{"formula": "pristine copper (111) substrate", "case": "O atom (bonded to C, and to Cu of the surface; accepting an H bond from O) of intact adsorbed 2,2,6,6-tetramethyl-3,5-heptanedione (enol), adsorption density 0.67 nm⁻²", "xc": "r²SCAN on r²SCAN+rVV10 geometries", "ground-state q_Bader(O) [e]": -1.21, "net Bader charge of the core-ionized oxygen atom, core-hole charge included [e]": -0.77, "Bader electrons gained by the adsorbate upon core-hole creation (overestimates the charge transfer)": 0.65}
{"formula": "O interstitial near the SiO2/4H-SiC(11-20) interface", "case": "0.4 Å deep in a-SiO2 from interface 2, 1 C + 2 Si bonded in charge state 0, 2 Si bonded in charge state -2", "xc": "HSE06", "remark": "one site in one model; its rebonding leaves an atom further out short of a bond; its depth differs with its charge; this method missed its lab check; includes rebonding", "optical transition level for charge -1 → 0 above E_V of 4H-SiC [eV]": 0.18, "relaxation energy after the vertical transition from charge -1 to 0 [eV]": 1.63, "1D configuration coordinate offset ΔQ, charge states 0/-1 [amu^½ Å]": 8.9}
{"formula": "cubic boron arsenide", "sg": "F-43m, cubic", "case": "S atom occupying an As lattice site, neutral charge state, 1 unpaired electron, defect concentration 1 × 10²⁰ cm⁻³", "xc": "HSE06 (partly with r²SCAN force constants) + T-matrix and Boltzmann transport", "remark": "the same calculation in r2SCAN missed its lab check; leaves out scattering by the defect's spin or reorientation; from a small supercell, whose images affect the defect strongly; the force constants are rough", "relative decrease in lattice thermal conductivity κ_L at room temperature [%]": 89, "Δ(1/κ) at room temperature [m K/kW]": 5.1}
{"formula": "m-HfO2(-111) fluorinated to 18.3 F per nm²", "case": "ligand transfer F* + Si(CH3)3(NMe2) → NMe2* + SiF(CH3)3, which hands NMe2 to a top Hf atom (originally bonded to 5 F and 3 O), A = 1.31 nm² per surface cell", "xc": "r²SCAN+rVV10", "remark": "the starting site has a lower form; the surface is metastable, as it has a lower form", "product-state length of the new N-Hf bond [Å]": 1.98}
{"formula": "a parallel bilayer of MgCl2 on PtS2 with its upper layer shifted 5/6 of the cell's long diagonal from AbC CaB stacking", "case": "sites lettered from the bottom, anions in capitals, strained to a common lattice, AbC AbC is at 1/3", "xc": "r²SCAN+rVV10", "remark": "not checked against measurements", "stacking energy relative to AbC AbC [meV per unit cell]": 34.88, "vertical separation between the closest atomic planes of neighboring layers [Å]": 3.481, "electrostatic potential jump from the vacuum below to the vacuum above [mV]": 87.8}
{"formula": "gas-phase SnCl2 + SiH2I2 ligand-exchange product complex before dissociation into SnClI and SiH2ClI", "case": "S = 0", "xc": "PW6B95-D3(BJ)//ωB97X-D3(BJ)", "remark": "not checked against measurements", "enthalpy relative to the separated reactants at 298 K [kJ/mol]": -58.0}
{"formula": "a-InGaZnO (In:Ga:Zn = 3:1:2)", "case": "In atom (bonded to 6 O; 3.96 Å from the defect) at interstitial H (charge -1; as H on metal; nearest metals Zn at 1.7 Å, In at 1.9 Å, In at 2.2 Å, In at 2.8 Å and In at 3.2 Å)", "xc": "HSE06 on r²SCAN geometries", "remark": "such values missed their lab check, which had only other elements; a learned potential made the glass; usually not the lowest form at this charge; the sign means little, as η is near 1", "QCC C_Q for In-115 [MHz]": 138}
{"formula": "zinc-blende GaAs", "sg": "F-43m", "case": "interstitial Mo, in its lowest form at each charge", "xc": "HSE06", "lowest principal elastic dipole moment at charge +2 and E_F = E_v (positive sign: defect expands the lattice) [eV]": 4.6, "intermediate principal double-force moment of the defect (elastic dipole, positive = expansive), charge +2, Fermi level at the top of the valence band [eV]": 6.1, "most positive principal value of the elastic dipole tensor for charge state +2, Fermi level pinned at the VBM (positive for an expansive defect) [eV]": 6.1}
{"formula": "monoclinic (P21/c) ZrO2 with La on 6.25% of the cation sites and Nb on 6.25% of the cation sites", "case": "clamped to the polar phase's (001) plane at 0% biaxial strain, in its own lowest orientation, one quasi-random Zr28La2Nb2O64 cell", "xc": "r2SCAN", "remark": "not checked against measurements", "relative energy with respect to the ferroelectric Pca2_1 film [meV per formula unit]": -23.7}
{"formula": "rhenium", "sg": "P6_3/mmc, hexagonal", "case": "vacancy-assisted Li migration, substitutional on the Re site, paired with V_Re", "xc": "optB86b-vdW on r²SCAN geometries", "remark": "the same calculation in r2SCAN missed its lab check on differences between solutes", "activation energy of diffusion with equilibrium vacancies [eV]": 4.85, "diffusion activation energy at constant vacancy concentration [eV]": 1.52}
{"formula": "wurtzite aluminum nitride", "sg": "P6_3mc, hexagonal", "case": "Al-site vacancy complexed with a Zn atom occupying an Al lattice site, charge -1, spin 3/2, about Cs symmetry, nucleus: Al with 4 N at 1.83 to 1.90 Å, 3.86 Å from the atom with the most spin, mean of 2 alike", "xc": "r²SCAN on HSE06 geometries", "remark": "the isotropic part lacks core polarization", "isotropic ²⁷Al HFCC [MHz]": -7.91, "b(²⁷Al) = (A_∥ − A_iso)/2 [MHz]": 0.35}
{"formula": "W-for-Co substitution at the coincidence-site-lattice interface of CoSi2(111) (Si-terminated) and TaN(0001) (WC-type, N-terminated)", "case": "one solute per 0.86 nm² of interface, lattice-matched at 7:12 surface cells with a 10.9° twist, mismatch strain of -2.2% and -2.2% taken up by TaN", "xc": "PBEsol", "remark": "not checked against measurements; an idealized interface, with no sites tried inside the TaN; a lower structure may exist; the clean interface may be only metastable", "segregation energy from its most stable form, off the lattice sites beside an empty Co site, in bulk CoSi2 (negative if bound) (most stable site) [eV]": -2.44}
{"formula": "the aqueous cleavage of the Ta-O bond of TaO(OH)2-OTaO(OH)2 (a cluster model of Ta2O5) by NH3", "case": "3 further explicit waters, etchant at 1 mol/L, a path on which the metal first binds the new group", "xc": "PBE0-D3(BJ)/SMD//B3LYP-D4", "remark": "this method missed its lab check; includes the metal's uptake of water; the metal may hold too few waters; forms with a further bridge, which can be much lower, were left out", "free energy of TS1 (Ta–N formation with H transfer) relative to the isolated reactants at 25 °C [kJ/mol]": -16.1, "Gibbs energy with respect to the infinitely separated reactants of the intermediate with the bond intact and a new group other than water coordinated to the metal at 25 °C [kJ/mol]": -53.1, "G_rel(TS2) at 25 °C (Ta–O bond rupture, isolated reactants = 0) [kJ/mol]": -18.2}
{"formula": "amorphous InGaZnO4 with 6.9 OH per nm²", "case": "band of the Si-H stretch of SiH2 bonded to two O (the lower in wavenumber of 2 such; one mode per cell) at the reacting site after the step O-H* + O-SiH2(NHtBu)* → (O)2SiH2* + tBuNH2 (earlier: SiH2(NHtBu)2 binds at O-H and loses NHtBu as tBuNH2), 1.2 nm² cell", "xc": "r²SCAN+rVV10", "remark": "not checked against measurements; one small patch, and a learned potential made the glass; the product may have lower forms", "IR band intensity per simulation cell (electric field along the surface normal) [km/mol]": 14}
{"formula": "magnesium oxide", "sg": "Fm-3m, cubic", "case": "Pd atom occupying a Mg lattice site, charge state 0, 2 unpaired spins", "xc": "r²SCAN + T-matrix and Boltzmann transport", "remark": "this method missed its lab check; leaves out scattering by the defect's spin or reorientation", "κ_ph (T = 300 K, n_def = 1 × 10¹⁷ cm⁻³) [W m⁻¹ K⁻¹]": 53.7, "lattice thermal conductivity κ_L (300 K, 1e18 defects/cm³) [W m⁻¹ K⁻¹]": 53.5, "phonon contribution to the thermal conductivity at room temperature with 1 × 10¹⁹ defects per cm³ [W m⁻¹ K⁻¹]": 51.3, "phononic thermal conductivity at room temperature with 1 × 10²⁰ defects per cubic centimeter [W m⁻¹ K⁻¹]": 40.9, "300 K lattice thermal conductivity at a defect density of 1E21 cm-3 [W m⁻¹ K⁻¹]": 19.8}
{"formula": "tantalum nitride", "sg": "P-62m, hexagonal", "case": "vacancy-assisted Mn migration, Ta-site species + V_Ta pair, chemical-potential range cut off by elemental precipitation or spontaneous vacancies, stability against other compounds not imposed", "xc": "RPBE on r²SCAN geometries", "remark": "the same calculation in r2SCAN missed its lab check; may not be converged with the cell's size; diffusion in real samples may be far faster", "E_a for diffusion, equilibrium c_v, Ta-rich [eV]": 6.34, "E_a for diffusion, equilibrium c_v, N-rich [eV]": 4.37}
{"formula": "RuAl", "sg": "Pm-3m", "case": "neutral Ru vacancy, rich limits set by the pure elements or spontaneous vacancies, ignoring other compounds", "xc": "PBEsol on r²SCAN geometries", "remark": "not checked against measurements", "energy of formation at Ru-rich chemical potentials [eV]": 1.76, "energy of formation at Al-rich chemical potentials [eV]": 0.51}
{"formula": "aqueous species Ba(H2PO4)(H2O)8⁺", "case": "capped square antiprismatic, singlet, ligand bound by 1 phosphoryl O, protonated at phosphoryl O ×2; ligand, in any protonation state: phosphate", "xc": "B3LYP-D4/C-PCM with no outer waters", "distance from the most positive H to its bonded O atom [Å]": 0.973, "E_ZPE [kJ/mol]": 594.4, "coordination number of Ba": 9}
{"formula": "hexagonal lanthanum oxide", "sg": "P-3m1, trigonal", "case": "Zr atom occupying a La lattice site complexed with a F atom occupying an O lattice site, charge +1, spin 1/2, on the O site with 6 La at a mean 2.73 Å, about C1 symmetry, nucleus: La with 6 O at 2.32 to 2.66 Å and 1 F at 2.76 Å, 4.08 Å from the atom with the most spin", "xc": "DD-PBE0 on HSE06 geometries", "remark": "hardly checked against measurements for such a metal; the isotropic part lacks core polarization", "A_iso(¹³⁹La) [MHz]": 12.7, "anisotropic ¹³⁹La hyperfine coupling constant b (A∥ = a + 2b) [MHz]": 0.83}
{"formula": "intermediate of the gas-phase reaction Mo(N(CH3)2)4 + Si(NH2)4 → Mo(N(CH3)2)3(NH2) + Si(NH2)3(N(CH3)2)", "case": "singlet, with both the old and the new bonds; second reactant: a molecular model of an amino group; surface modeled: silicon nitride", "xc": "ωB97M-V//ωB97X-D3(BJ)", "remark": "not checked against measurements; spin-contaminated", "enthalpy relative to the separated reactants at 298 K [kJ/mol]": -4.7}
{"formula": "gas-phase abstraction Pt(MeCp)(CH3)3 + Br → Pt(cyclo[C(CH2)CHCHCHCH])(CH3)3 + HBr", "xc": "ωB97X-D3(BJ)", "length of the first reactant's carbon–hydrogen bond undergoing reaction [Å]": 1.10, "Mayer bond order of the first reactant's reacting carbon–hydrogen bond": 0.95, "Hirshfeld charge q_Pt in reactant 1 [e]": 0.49, "q(C) at the reaction center of reactant 1 (Hirshfeld) [e]": -0.11}
{"formula": "bare α-quartz SiO2(0001), closed by siloxane bridges", "case": "band of the symmetric Si-C stretch of CH3 bonded to Si (mixed with the motion of the slab's own bonds; one mode per cell) at the reacting site after the step SiMe3(NMe2) → SiMe3* + NMe2*, 1.4 nm² cell", "xc": "rev-vdW-DF2", "remark": "such values missed their lab check in r2SCAN+rVV10; the product may have lower forms; less sure, as it couples to atoms that were held", "harmonic frequency [cm-1]": 584}
{"formula": "initially clean Ru(10-10) after adsorption of 8.7 F atoms per nm²", "case": "A = 0.92 nm² per surface cell", "xc": "r²SCAN+rVV10", "remark": "from a provisional projection; its electronic state is in doubt; r2SCAN+rVV10's magnetism here may be an artefact", "mean F-Ru ICOHP for added F bonded to 2 Ru [eV]": -2.40, "mean fluorine–ruthenium bond order (ICOBI) for added fluorine bound to 2 Ru": 0.27}
{"formula": "Sr- and Mo-codoped o-HfO2 (Pca2₁), Sr at 6.25% and Mo at 6.25% of the cation sublattice", "case": "fully relaxed, one Hf28Sr2Mo2O64 special quasirandom structure (SQS), single-domain, x_1 along the long axis and x_3 along P, with P referenced to fluorite", "xc": "LDA", "remark": "not checked against measurements; uncertain, as one strain is very soft", "piezoelectric charge coefficient (d33) [pm/V]": -3.2, "piezoelectric charge coefficient (d31) [pm/V]": -3.0, "piezoelectric charge coefficient (d32) [pm/V]": -1.6, "piezoelectric charge coefficient (d15) [pm/V]": -1.9, "piezoelectric charge coefficient (d24) [pm/V]": 9.4}
{"formula": "interstitial Cl near the interface of amorphous HfO2 on amorphous In3GaZn2O8", "case": "0.3 Å into the amorphous In3GaZn2O8 from interface 2, bonded to 1 O + 1 Zn at charge +1, bonded to 2 Hf + 1 Zn at charge -1", "xc": "HSE06", "remark": "one site in one model; a metastable level; the glass itself may hold the carrier; includes a wider rearrangement of the stack; not converged with the cell's size; this method missed its lab check", "(+1/0) charge transition level above the VBM of amorphous In3GaZn2O8 [eV]": 2.14, "E_C − E_t (+1/0, a-In3GaZn2O8) [eV]": 0.12, "(+1/0) charge transition level above the VBM of amorphous HfO2 [eV]": 2.12, "E_C − E_t (+1/0, a-HfO2) [eV]": 3.44}
{"formula": "a Ga vacancy near the interface of Al2O3 on As-terminated In0.5Ga0.5As(001)", "case": "5.4 Å into the In0.5Ga0.5As from interface 1, the upper As-terminated (001) face of In0.5Ga0.5As against Al2O3, at a site bonded to 4 As", "xc": "HSE06", "remark": "one site in one model; the defect moves or rebonds away from this site", "total spin magnetisation in charge state +1 [μ_B]": 0.00, "d_min(As–As) across the vacancy, q = +1 [Å]": 2.49}
{"formula": "bare Rh(111)", "case": "ordered monolayer of the phosphonic acid C12H27O3P (R-PO(OH)2 → RPO3H* + ½ H2, R = dodecyl)", "xc": "BEEF-vdW on rev-vdW-DF2 geometries", "remark": "not checked against measurements; a small difference, which magnifies errors", "reaction energy ΔE_r per molecule inserted into the monolayer (from 4.02 to 4.60 molecules/nm², negative if downhill) [eV]": -1.9}
{"formula": "zinc blende cadmium telluride", "case": "H interstitial complexed with a Te-site vacancy, global-minimum configuration found for each charge state", "xc": "DD-r²SCAN", "remark": "not checked against measurements", "lowest principal elastic dipole moment at charge -1 and E_F = E_v (positive sign: defect expands the lattice) [eV]": -12.8, "intermediate principal double-force moment of the defect (elastic dipole, positive = expansive), charge -1, Fermi level at the top of the valence band [eV]": -12.4, "most positive principal value of the elastic dipole tensor for charge state -1, Fermi level pinned at the VBM (positive for an expansive defect) [eV]": -6.7}
{"formula": "Si_3≡Si• + OH near the Al2O3/Si(001) interface", "case": "0.6 Å deep in Si, interface 2, bottom Si(001)/Al2O3 interface", "xc": "HSE06", "remark": "one site in one model; the site was built around H, so may be tight; a lower structure may be missing; its depth differs with its charge; not checked against measurements", "OH-radical binding energy (bound if >0), q = 0 before and after binding [eV]": 4.82, "binding energy (positive if bound) relative to a free OH radical, Fermi level at the VBM of Si [eV]": 4.80, "E_bind (gas-phase OH radical reference, >0 = bound), E_F at midgap of Si [eV]": 4.82, "E_b (>0 bound, free OH radical reference) with E_F at the CBM of Si [eV]": 4.46}
{"formula": "amorphous In-Ga-Zn oxide (In:Ga:Zn = 1:3:6)", "case": "O atom (bonded to 1 Ga and 2 Zn; 3.36 Å from the defect) at an O vacancy (charge 0; the missing O was bonded to 4 Zn; nearest metals Zn at 1.6 Å, Zn at 1.8 Å, Zn at 1.9 Å, Zn at 2.6 Å and Ga at 3.5 Å)", "xc": "LAK on r²SCAN geometries", "remark": "such values missed their lab check; a learned potential made the glass", "¹⁷O NMR quadrupolar coupling parameter C_Q [MHz]": 4.56}
{"formula": "amorphous silicon oxycarbide with 9% C and no H (modelled as Si42C10O64)", "case": "reaction Si-C + HCl → Si-Cl + H-C of one molecule with one Si-C bond, at one 1.89 Å bond picked as typical, with the attacked Si bonded to 2 O and 2 C, and the leaving C to 4 Si at angles of 84°, 103° and 112° to the bond", "xc": "PBE0-D3(BJ) on r²SCAN+rVV10 geometries", "remark": "not checked against measurements; the glass is a bond-switching model", "energy of the unreacted molecule adjacent to the bond vs. the isolated molecule and guest-free glass [eV]": 1.50}
{"formula": "amorphous In-Ga-Zn oxide (In:Ga:Zn = 1:4:1)", "case": "O atom (bonded to 2 Ga and 1 Zn; 2.48 Å from the defect) at an O vacancy holding two H (charge 0; as two H on metals; the missing O was bonded to 2 Ga and 1 Zn; nearest metals Ga at 1.8 Å, Ga at 2.4 Å, Zn at 2.6 Å, Ga at 3.0 Å and Ga at 3.6 Å)", "xc": "LAK on r²SCAN geometries", "remark": "such values missed their lab check; a learned potential made the glass; includes a lasting rearrangement of the glass", "¹⁷O NMR quadrupolar coupling parameter C_Q [MHz]": 3.96}